the gas-phase addition RuO4 + N2H4 → RuO3(NH2NH)(OH) | ωB97X-D3(BJ) (remark: a species has a lower, rearranged form) | Hirshfeld charge on the Ru in the product 0.89 e
the reaction HCl* → Cl* + H* on Al-terminated γ-TiAl(110) | optB88-vdW//rev-vdW-DF2 (remark: the same calculation in rev-vdW-DF2 missed its lab check) | activation barrier from the adsorbed reactant 0.09 eV | energy of the transition state relative to the gas-phase reactant -0.19 eV
gaseous CBr2I, name: dibromoiodomethyl radical | CCSD(T)//ωB97X-D3(BJ) (remark: not checked against measurements) | vertical ionization energy 7.82 eV | vertical electron affinity 1.15 eV | adiabatic electron affinity 2.42 eV | anion vertical detachment energy 3.22 eV
aqueous conversion of [Hf(C2H3O2)2(OH)2(H2O)2] (pentagonal bipyramidal, singlet, ligand bound by 3 carboxyl O) to [Hf(C2H3O2)2(OH)2(H2O)] (pentagonal bipyramidal, singlet, ligand bound by 4 carboxyl O), balanced by liquid water; ligand, in any protonation state: acetate | LC-ωPBE-D3(BJ)/SMD//B3LYP-D4 with no outer waters (remark: not checked against measurements) | standard Gibbs energy change at 25 °C 1.7 kJ/mol
wurtzite AlN with 8.33% Mg and 8.33% Zr on the cation sublattice, (0001) film, 0% biaxial strain, one Al40Mg4Zr4N48 SQS | r2SCAN+rVV10 (remark: not checked against measurements) | lattice constant a 3.174 Å | lattice constant c 5.004 Å
gas-phase dissociative electron attachment e⁻ + Ta(tBu)Cl4 → Ta(tBu)Cl3 + Cl⁻ | PBE0-D3(BJ)//ωB97X-D3(BJ) (remark: not checked against measurements) | thermochemical threshold energy at 0 K 0.15 eV
4H-silicon carbide, carbon-site vacancy complexed with a hydrogen interstitial defect, 4H, C(k) site, q = 0, S = 1/2, approx. Cs symmetry | r2SCAN on HSE06 geometries | net spin on all the C atoms 0.26 electrons | net spin on all the H atoms 0.14 electrons | net spin on all the Si atoms 0.59 electrons
tetragonal (P42/nmc) Hf0.5Zr0.5O2 with Gd on 6.25% of the cation sites and compensating vacancies on 1.56% of the O sites, clamped to the polar phase's (111) plane at +1% biaxial strain, in its own lowest orientation, one quasi-random Hf15Zr15Gd2O63 cell | r2SCAN (remark: the same calculation in r2SCAN+rVV10 missed its lab check; the tetragonal cell is distorted, and is tetragonal only on average) | energy relative to the polar Pca21 film 22.4 meV per formula unit
clean W(110), inhibitor layer of benzotriazole (bound by benzotriazole → C6H5N3*), 0.7 molecules per nm² in a 1.48 nm² surface cell | r2SCAN+rVV10 (remark: sensitive to the site) | mean length of the C-W bonds to the surface 2.43 Å | mean length of the N-W bonds to the surface 2.14 Å | mean Bader charge of a molecule's largest adsorbed fragment -2.75 e | change in the cell's dipole moment from the uninhibited surface (positive if its positive end points outward) 0.50 e Å
amorphous Si:H at 10 at.% H concentration (cell composition H12Si108), reaction Si-H + H2 → Si-H + H2 of one molecule with one Si-H bond, at one 1.49 Å bond picked for a low transition state, with the attacked Si bonded to 2 H and 2 Si, and the leaving H to 1 Si, before the molecule comes | r2SCAN+rVV10 (remark: a learned potential made the glass) | Bader charge of the attacked Si 1.36 e | Bader charge of the leaving H -0.65 e
the aqueous cleavage of the Zn-O bond of Zn(OH)(H2O)2-OSn(OH)3 (a cluster model of an oxide of In, Ga, Zn or Sn, such as IGZO or ITO) by HCl, 3 further explicit waters, etchant at 1 mol/L, its parts already together, a path on which the metal first binds the new group | r2SCAN-D4/SMD//B3LYP-D4 (remark: this method missed its lab check; the metal has fewer neighbors than in many solids, so may react far more easily than its film; the metal may hold too few waters; ωB97M-V's barriers on metals are below measured ones; forms with a further bridge, which can be much lower, were left out) | Gibbs energy barrier at 25 °C (largest rise from the reactants or any minimum reached first) 21.9 kJ/mol | log10 of the Eyring rate per bond in s⁻¹ (25 °C, 1 mol/L of preassociated etchant) 9.0
C2H4 on the mixed aluminum/cobalt-terminated CoAl (110) surface | RPBE//rev-vdW-DF2 (remark: the same calculation in rev-vdW-DF2 missed its lab check on binding energies) | harmonic free energy of adsorption at 10 Pa (200 °C) 0.62 eV | harmonic free energy of adsorption at 10 Pa (300 °C) 0.88 eV | harmonic free energy of adsorption at 10 Pa (400 °C) 1.13 eV